Simulation summary

Task: estimate the r²SCAN result for Co2NiPtN (space group P4/mmm).
Answer: interband ε2 at 0.5 eV 58, interband ε2 at 0.75 eV 46, interband ε2 at 1 eV 33, interband ε2 at 1.25 eV 31, interband ε2 at 1.5 eV 32 and interband ε2 at 2 eV 24

Q: What does r²SCAN give for NaIrIn3 (space group Cmmm)?
A: The interband ε2 at 0.5 eV is 54, the interband ε2 at 0.75 eV is 33, the interband ε2 at 1 eV is 17, the interband ε2 at 1.25 eV is 19, the interband ε2 at 1.5 eV is 24 and the interband ε2 at 2 eV is 22.

Task: estimate the r²SCAN result for BaAgIn2 (space group R-3m).
Answer: interband ε2 at 3 eV 13 and interband ε2 at 5 eV 3.9

Task: estimate the r²SCAN result for MgNiPdAl (space group F-43m).
Answer: interband ε2 at 0.5 eV 7.3, interband ε2 at 0.75 eV 3.7, interband ε2 at 1 eV 3.8, interband ε2 at 1.25 eV 6.3, interband ε2 at 1.5 eV 7.3 and interband ε2 at 2 eV 7.5

Task: estimate the r²SCAN result for Ga1 La2 Sc1 (space group P21/m).
Answer: interband ε2 at 0.5 eV 68, interband ε2 at 0.75 eV 54, interband ε2 at 1 eV 43, interband ε2 at 1.25 eV 39, interband ε2 at 1.5 eV 31 and interband ε2 at 2 eV 24

Task: estimate the r²SCAN result for In5 Zn1 Zr6 (space group Cmmm).
Answer: interband ε2 at 0.5 eV 38, interband ε2 at 0.75 eV 26, interband ε2 at 1 eV 21, interband ε2 at 1.25 eV 18, interband ε2 at 1.5 eV 17 and interband ε2 at 2 eV 16

Q: What does r²SCAN give for Au1 Na2 Zn3 (space group R-3m)?
A: The interband ε2 at 0.5 eV is 60, the interband ε2 at 0.75 eV is 49, the interband ε2 at 1 eV is 37, the interband ε2 at 1.25 eV is 33, the interband ε2 at 1.5 eV is 24 and the interband ε2 at 2 eV is 13.

Task: estimate the r²SCAN result for Pt12ZnSb3 (space group P4/mmm).
Answer: interband ε2 at 3 eV 22 and interband ε2 at 5 eV 7.6